{"compound": "wurtzite SnC (11-20) surface", "system": "3.5 Å film, hydrogen-capped", "method": "DFT (LDA)", "valence band maximum below the vacuum level [eV]": 5.6}
{"compound": "Pt3S2Se4", "space_group": "Cm", "system": "(010) surface, 5.6 Å film", "method": "DFT-PBE", "remark": "doubtful: it includes the strain energy of another functional's geometry", "specific surface energy [J m⁻²]": 0.9}
{"compound": "trigonal ZrHf2Se5Te", "space_group": "P3m1, no. 156", "system": "antimony substituting for tellurium (Sb_Te), 1 in 4", "method": "PBE+D3(BJ)", "a-axis length [angstrom]": 3.724, "c [angstrom]": 18.53, "average bond length at the dopant site (3 nearest neighbors) [angstrom]": 2.955, "relative change in volume per atom [%]": -0.728}
{"compound": "trigonal Sn2GeSi", "space_group": "P3m1, no. 156", "system": "indium substituting for tin (In_Sn) (next to 1 Si and 3 Sn), 25% In", "method": "DFT (r2SCAN)", "a-axis length [angstrom]": 4.184, "c [angstrom]": 14.55, "average bond length at the dopant site (4 nearest neighbors) [angstrom]": 2.770, "relative change in volume per atom [%]": -1.354}
{"compound": "AgCo", "system": "(11-20)-oriented film, about 8 Å thick, with Pd for the outermost Ag", "method": "RPBE", "net magnetization [μB/atom]": 0.9}
{"compound": "CuInSe2", "space_group": "R3m", "system": "I substituting for Se (next to 1 Cu and 3 In), 12.5% I", "method": "DFT (r2SCAN)", "density of states N(E) averaged over approximately E_F ± 0.4 eV [states/eV per atom]": 0.244}
{"compound": "cubic SnF2 (111) surface", "space_group": "Fm-3m, no. 225", "system": "10.0 Å film", "method": "LAK", "valence band maximum below the vacuum level [eV]": 5.8}
{"compound": "Ta2V2CN3", "space_group": "Fmm2", "method": "DFT (r2SCAN)", "remark": "doubtful", "density of states N(E) averaged over approximately E_F ± 0.4 eV [states/eV per atom]": 0.396}